First-principles data

Task: estimate the r²SCAN result for an extra Rh atom in amorphous SiOₓ with x = 1.75 (net charge 0, mean of per-cell minimum-energy sites) (remark: not checked against measurements; the glass is a bond-switching model).
Answer: solution energy with bulk rhodium as the reference state 2.33 eV and insertion energy relative to an isolated Rh atom -3.08 eV

Q: What does RPBE give for diffusion of the pair of substitutional S and a vacancy on Si sites along the coincidence interface of Si-terminated CoSi2(111) with β-Si3N4(0001) (4:1 coincidence cell, rotation angle 0°, Si3N4 strained by -1.2% and -1.2%) (remark: the same calculation in r2SCAN missed its lab check; an idealized interface; depends on the coverage, as the cell is narrow)?
A: The migration energy barrier in the [-101] direction is 1.72 eV, the migration energy barrier in the [1-21] direction is 1.72 eV, the minimum migration barrier over directions, relative to the bulk value is -0.01 eV and the migration barrier in the easiest direction minus the bulk's, plus the segregation energy is -0.54 eV.

Q: What does PBEsol ΔSCF on r2SCAN+rVV10 geometries give for a Cl atom (bonded to W, and to Hf of the surface) of intact adsorbed WCl6 on amorphous HfO2 with 6.7 OH per nm² (coverage 0.84 per nm²) (remark: its lab check passed, but had no case like this; one small patch, and a learned potential made the glass; at best metastable, as a reacted form is lower; a bond of the surface opens)?
A: The Cl 2p3/2 BE (vs. E_vac of the adsorbate-free surface, one-point calibration to experiment) is 202.50 eV.

Q: What does LAK on r2SCAN geometries give for an O atom (bonded to 3 Ga; 3.57 Å from the defect) at an O vacancy holding one H (charge -1; as H on metal; the missing O was bonded to 3 Ga; nearest metals Ga at 2.0 Å, Ga at 2.0 Å, Ga at 2.6 Å, Ga at 2.7 Å and Ga at 3.0 Å) in Ga2O3 in the amorphous phase (remark: such values missed their lab check; a learned potential made the glass; metals trap two of the electrons)?
A: The oxygen-17 quadrupolar coupling C_Q is 4.85 MHz.

Task: estimate the DD-PBE0 on HSE06 geometries result for Li(Al)–Ga(Al) in wurtzite AlN in P63mc (charge +1, spin 3/2, about Cs symmetry, nucleus: Al with 4 N at 1.87 to 1.89 Å, 1.89 Å from the atom with the most spin, mean of 2 alike) (remark: the isotropic part lacks core polarization).
Answer: isotropic ²⁷Al HFCC -8.70 MHz and ²⁷Al anisotropic hyperfine constant b (A∥ = a + 2b) 0.39 MHz

Q: What does RPBE ΔSCF on r2SCAN+rVV10 geometries give for a C atom (bonded to H and 2 C, and to Ta of the surface; C-C 1.52 Å, C-surface Ta 2.27 Å) of intact adsorbed Ru(EtCp)2 on bare cubic TaN(100), distorted (coverage 0.65 per nm²) (remark: its lab check passed, but had no case like this; the thin slab distorts; the surface is metastable, as it has a lower form; a lower magnetic state wasn't used; partly dissociated, with a bond stretched by over 18%; the slab is probably too thin, so it may be 0.4 eV off; a bond of the surface opens)?
A: The C 1s binding energy (referenced to the Fermi level, calibrated to one measured line) is 283.72 eV.

Q: What does r²SCAN give for zinc-blende AlN co-doped with 2.08% Hf on the cation sublattice and 2.08% C on the anion sublattice (unstressed, disorder represented by a single Al47HfCN47 quasirandom cell) (remark: not checked against measurements)?
A: The total energy difference with respect to the wurtzite phase is 55.5 meV per formula unit.

Task: estimate the r2SCAN+rVV10 result for GaN(10-10) passivated by one NH2 on each outermost Ga and one H on each outermost N, after replacing 2.0 NH2 per nm² by Cl (cell area 0.99 nm²).
Answer: shift of the vacuum level from the unmodified surface, relative to the potential deep in the slab 0.83 eV

Task: estimate the r2SCAN on r2SCAN+rVV10 geometries result for 2H-MoS2:Ru (P63/mmc, [Ru] = 7.7×10²⁰ cm⁻³, 4.17% of Mo sites) (3D bulk layered phase, charge-neutral ordered dopants, undoped r2SCAN+rVV10 cell, mm2 dopant site, no spin-orbit) (remark: not checked against measurements; another form is close in energy, and other methods may prefer it).
Answer: energy of the K conduction valley above the CBM, undoped host 0.065 eV and doping-induced change in the separation of the K conduction valley from the CB minimum -0.024 eV

Q: What does LAK on r2SCAN geometries give for an In atom (bonded to 6 O; 3.62 Å from the defect) at interstitial H (charge -1; as H on metal; nearest metals In at 1.8 Å, In at 3.1 Å, In at 3.4 Å, In at 3.5 Å and In at 3.5 Å) in amorphous In-Ga-Zn oxide (In:Ga:Zn = 4:1:1) (remark: such values missed their lab check, which had only other elements; a learned potential made the glass; usually not the lowest form at this charge)?
A: The C_Q(¹¹⁵In) is -188 MHz.

Q: What does r2SCAN+rVV10 give for an S atom (bonded to 3 O and C) of intact adsorbed MeSO3H on bare Co(0001) (coverage 1.19 per nm²) (remark: at best metastable, as a reacted form is lower)?
A: The minimum bond distance r_min(S–O) is 1.42 Å, the largest bond length d(S–O) is 1.57 Å, the S–C bond length is 1.76 Å and the height along the surface normal, measured from the adsorbate-free slab's topmost heavy atom is 3.4 Å.

Task: estimate the RPBE result for Zr at the bcc Mo Σ19 (116)[1-10] symmetric tilt boundary (one impurity atom per 0.61 nm²) (remark: only its sign in r2SCAN was checked against measurements).
Answer: ΔW_sep per solute atom (Rice-Wang), as-cleaved solute site, negative for embrittlement 0.71 eV